First-principles data

1. methyl-terminated amorphous SiO<sub>2</sub> with residual OH (2.8 Si-CH<sub>3</sub> and 1.4 OH per nm²), a model of SiOCH, reaction O-H* + MoOF4 → O-MoF4(OH)*, supercell area 1.45 nm², p<sub>gas</sub> = 10 Pa: transition-state theory on rev-vdW-DF2//r2SCAN+rVV10 (remark: this method missed its lab check on sticking probabilities; a higher saddle may lie on the way; an unconfirmed saddle; one patch of a glass that a learned potential made; the product can fall back, so it assumes a further step that takes 1 s; the slab may have a lower form; with estimated vibrations) log10 of the site-normalized net reaction rate in s⁻¹ at 150 °C, with competing channels neglected -11.2, log10 of the site-normalized net reaction rate in s⁻¹ at 250 °C, with competing channels neglected -11.7, log10 of the site-normalized net reaction rate in s⁻¹ at 350 °C, with competing channels neglected -12.0, log10 of the site-normalized net reaction rate in s⁻¹ at 450 °C, with competing channels neglected -12.2
2. amorphous Si<sub>3</sub>N<sub>4</sub> film surface with NH<sub>2</sub> and NH site densities of 4.3 and 4.3 nm⁻², respectively, reaction N-H* + MoO2Cl2 → N-MoO2Cl* + HCl at a full inhibitor layer of acetylacetone (enol) (bound by Hacac + NH2* → C5H7O2* + NH3; 3.4 per nm²), supercell area 1.16 nm², p<sub>gas</sub> = 10 Pa: transition-state theory on r2SCAN+rVV10 (remark: not checked against measurements; from a constrained structure, not a true saddle; its edge-sharing tetrahedra may be unusually reactive; one patch of a glass that a learned potential made; the final products' energy is unknown; the slab has a lower form; with estimated vibrations) log10 of the site-normalized net reaction rate in s⁻¹ at 250 °C, with competing channels neglected -28.6, log10 of the site-normalized net reaction rate in s⁻¹ at 400 °C, with competing channels neglected -22.3, log10 of the site-normalized net reaction rate in s⁻¹ at 550 °C, with competing channels neglected -18.2